Computed values

Compound; System; Method; Minimum zirconium–water Wiberg bond index; Maximum Zr–OH₂ Wiberg bond index
aqueous [Zr(H2O)8]4+ complex; SAP geometry, singlet spin state; ωB97M-V/SMD//B3LYP-D4 with no outer waters; 0.42; 0.43